First-principles data

Formula, Space group, Case, Method, Remark, Result
PdCuP2O7, C2, "neutral Kr interstitial, 33-atom cell", HSE06, not the ground state, net magnetic moment of the simulation cell (spin only) 3 μ_B; maximum atom-resolved spin moment 0.812 μ_B
CoLi6O4, P4_2/nmc, "N at the O position (NO), 1-in-16 replacement", r²SCAN+rVV10, -, net magnetic moment of the simulation cell (spin only) 13 μ_B; maximum atom-resolved spin moment 2.655 μ_B
BeLa3CrS7, P63, "neutral O interstitial, 24-atom cell", r2SCAN, not the ground state, net magnetic moment of the simulation cell (spin only) 6 μ_B; maximum atom-resolved spin moment 2.864 μ_B
SiO2, C2/m, "As substituting for Si (site 1 of 3), 1 in 12", r²SCAN+rVV10, -, net magnetic moment of the simulation cell (spin only) 1 μ_B; maximum atom-resolved spin moment 0.227 μ_B
α-RbN3, I4/mcm, "Ra substituting for Rb, 1 in 8", PBEsol, doubtful, net magnetic moment of the simulation cell (spin only) 0.171 μ_B; maximum atom-resolved spin moment 0.009 μ_B
chalcopyrite SnZnP2, -, "Mo at the Sn position (MoSn), 1-in-10 replacement", r²SCAN+rVV10, -, net magnetic moment of the simulation cell (spin only) 2 μ_B; maximum atom-resolved spin moment 1.247 μ_B
Al6Cu3NiCo2, Cm, "Zn at the Cu position (ZnCu) (site 2 of 3), 1-in-9 replacement", r2SCAN, doubtful, net magnetic moment of the simulation cell (spin only) 3.603 μ_B
HgAg2SiS4, I-42m, "Ga at the Hg position (GaHg), 1-in-4 replacement", HSEsol, doubtful, net magnetic moment of the simulation cell (spin only) 0.500 μ_B; maximum atom-resolved spin moment 0.134 μ_B
MnAl, Pm-3m, "Nb substituting for Al, 1 in 16", PBEsol, doubtful, net magnetic moment of the simulation cell (spin only) 27.66 μ_B
CaF2, Fm-3m, "K at the Ca position (KCa), 25% K substitution", PBEsol+D3, -, net magnetic moment of the simulation cell (spin only) 1 μ_B; maximum atom-resolved spin moment 0.123 μ_B
ordered Cd0.5Zn0.5S, P3m1, "neutral vacant Cd site (VCd) (site 3 of 3), simulation box of 36 atoms", LDA, "doubtful: the moment doesn't fit the electron count, so bands are partly filled on this k-mesh", net magnetic moment of the simulation cell (spin only) 0.657 μ_B; maximum atom-resolved spin moment 0.089 μ_B
AlZn2NO2, Cmc2_1, "Cu at the Zn position (CuZn), 1-in-12 replacement", r²SCAN+D3(BJ)-ATM, -, net magnetic moment of the simulation cell (spin only) 1 μ_B; maximum atom-resolved spin moment 0.583 μ_B
Sr3As2, C2/m, "Ge at the As position (GeAs), 1-in-14 replacement", PBEsol, "doubtful: the moment doesn't fit the electron count, so bands are partly filled on this k-mesh", net magnetic moment of the simulation cell (spin only) 1.25 μ_B; maximum atom-resolved spin moment 0.456 μ_B
zinc-blende AlP, F-43m, "W substituting for Al, 1 in 27", PBEsol, "doubtful: the moment doesn't fit the electron count, so bands are partly filled on this k-mesh", net magnetic moment of the simulation cell (spin only) 1.75 μ_B; maximum atom-resolved spin moment 0.728 μ_B
cordierite (Al4Mg2Si5O18), -, "neutral vacant Al site (VAl) (site 2 of 2), simulation box of 58 atoms", PBEsol, -, net magnetic moment of the simulation cell (spin only) 3 μ_B; maximum atom-resolved spin moment 0.654 μ_B
wolframite TaInO4, P2/c, "Pt at the Ta position (PtTa), 25% Pt substitution", TASK, -, net magnetic moment of the simulation cell (spin only) 1 μ_B; maximum atom-resolved spin moment 0.377 μ_B
1T-HfS2, P-3m1, "Zn substituting for Hf, 1 in 9", r²SCAN+D3(BJ), "doubtful: the moment doesn't fit the electron count, so bands are partly filled on this k-mesh", net magnetic moment of the simulation cell (spin only) 0.889 μ_B; maximum atom-resolved spin moment 0.115 μ_B
Ni3Co5Ru2, P3m1, "Fe at the Co position (FeCo) (next to 9 Co and 3 Ru), 20% Fe substitution", vdW-DF2, doubtful, net magnetic moment of the simulation cell (spin only) 8.699 μ_B
FeLiO3, P1, "Ru at the Fe position (RuFe) (site 2 of 2), 1-in-6 replacement", PBEsol, not the ground state; doubtful, net magnetic moment of the simulation cell (spin only) 12 μ_B; maximum atom-resolved spin moment 2.058 μ_B
Be2NaRb3F8, P-3m1, "neutral vacant F site (VF) (5-fold site), simulation box of 28 atoms", r2SCAN, -, net magnetic moment of the simulation cell (spin only) 1 μ_B; maximum atom-resolved spin moment 0.050 μ_B
CaGe2O5, P-1, "Cr at the Ca position (CrCa), 1-in-4 replacement", OFR2, -, net magnetic moment of the simulation cell (spin only) 4 μ_B; maximum atom-resolved spin moment 3.678 μ_B
wolframite-type NbScO4, P2/c, "vanadium at the Sc position, 1-in-4 replacement", PBEsol, -, net magnetic moment of the simulation cell (spin only) 2 μ_B; maximum atom-resolved spin moment 1.473 μ_B
AlCr5, Cmmm, "Si at the Al position (SiAl), 1-in-4 replacement", r²SCAN+rVV10, doubtful, net magnetic moment of the simulation cell (spin only) 11 μ_B; maximum atom-resolved spin moment 2.541 μ_B
In2ZnS2Se2, P1, "As at the Se position (AsSe) (site 2 of 2), 1-in-10 replacement", r2SCAN, -, net magnetic moment of the simulation cell (spin only) 1 μ_B; maximum atom-resolved spin moment 0.434 μ_B